DFT results

We ran HSE06 ΔSCF on r2SCAN+rVV10 geometries on a C atom (in C4H10AlO3; bonded to 2 H, O and C) of the adsorbed product of the step O-AlEt2* + O3 → O-AlEt(OOOEt)* (earlier: AlEt3 monomer binds at O-H and loses Et as C2H6) on α-cristobalite SiO$_{2}$(101) slab with single (Q3) silanols at a coverage of 4.9 nm⁻² (adsorbate coverage of 0.61 per nm²) (remark: its lab check passed, but had no case like this; the product may have lower forms) and found that its BE(C 1s) relative to E$_{vac}$ of the surface prior to adsorption (single-line experimental calibration) is 291.44 eV.